{"compound": "Na2HCl", "space_group": "C2/m", "system": "+0.5% in-plane biaxial strain, (10-10)-oriented (pseudocubic {211})", "method": "HSE06@PBE", "computed largest gap near EF [eV]": 4.985, "computed gap between the highest occupied and lowest unoccupied levels [eV]": 4.985}
{"compound": "Al5GeH18", "space_group": "C2", "system": "far pair", "method": "revPBE", "remark": "doubtful: it includes the strain energy of another functional's geometry", "pairwise interaction energy ΔE_int (positive = repulsive) [eV]": -0.396}
{"compound": "YSc3O6", "space_group": "R3", "system": "neutral point defect V_Y, 40 atoms per supercell, pure elements as reference", "method": "SevenNet-0 (machine-learned potential)", "defect formation energy [eV]": 11.57}
{"compound": "germanium diselenide", "space_group": "P-3m1", "system": "point defect Al_Ge, 1-in-9 replacement", "method": "DFT-LDA", "remark": "doubtful: it includes the strain energy of another functional's geometry", "substitution energy E_sub [eV]": -1.30}
{"compound": "Bi5SbTe9", "system": "neutral point defect V_Te (site 5 of 9) in a sheet, 30-atom host supercell", "method": "r²SCAN", "electron affinity χ [eV]": 4.31}
{"compound": "Ni6AlSi", "space_group": "P4/mmm", "method": "SevenNet-0 (machine-learned potential)", "volume [Å³/atom]": 11.0}
{"compound": "GeSi2N4", "space_group": "P21/m", "system": "(010) surface, 4.4 Å film", "method": "PET-MAD-S 1.6 (machine-learned potential)", "surface energy γ [J/m2]": 2.84}
{"compound": "AgAu4In5", "space_group": "Pm", "method": "DFT-LDA", "remark": "doubtful: the cell and its end members may not have kept one structure", "ΔH_mix relative to AgIn (Pm) and AuIn (Pm) [meV atom⁻¹]": -17.65}
{"compound": "HfTaSe4", "system": "isolated sheet", "method": "DFT-LDA", "remark": "doubtful", "density of states within about 0.4 eV of the Fermi energy [states/eV per atom]": 0.404}
{"compound": "Sr2CaF6", "space_group": "P-3m1", "method": "HSE06@PBE", "computed min. direct gap [eV]": 9.505}
{"compound": "In5AlN2Sb4", "space_group": "Pm", "system": "neutral point defect V_N (site 1 of 2), 24-atom host supercell", "method": "GGA-PBE", "density of states within about 0.4 eV of the Fermi energy [states/eV per atom]": 0.284}
{"compound": "Li2InAlSe4", "space_group": "I-4", "system": "point defect Ga_Al, 1-in-4 replacement", "method": "HSE06@PBE", "computed largest gap near EF [eV]": 2.998, "computed gap between the highest occupied and lowest unoccupied levels [eV]": 2.998}
{"compound": "zirconium trichloride", "space_group": "P63/mcm", "system": "point defect Ta_Zr, 1-in-6 replacement", "method": "PBE+D3(BJ)", "length of lattice vector a [Å]": 6.299, "lattice constant c [Å]": 5.921, "average distance from the dopant site to its 6 nearest neighbors [Å]": 2.480, "relative variation of the volume per atom [%]": -1.500}
{"compound": "In2Al2AsSb3", "space_group": "Pm", "system": "point defect Ge_As (site 1 of 2), 1-in-4 replacement", "method": "r²SCAN", "substitution energy E_sub [eV]": 1.35}
{"compound": "monoclinic hafnium oxide", "method": "PW91", "remark": "doubtful: it includes the strain energy of another functional's geometry", "ΔHf [eV per atom]": -3.60, "lab value": "formation enthalpy = -1144.7 kJ/mol (monoclinic, 298 K)"}
{"compound": "VNbC2", "space_group": "P-6m2", "system": "neutral Nb vacancy, 36-atom cell, from the pure elements", "method": "MACE-MPA-0 (machine-learned potential)", "defect formation energy [eV]": 3.62}